Compound, Space group, Functional, CBM effective mass [m_e]
RbNaO8I2, No. 166, mBJ, 1.00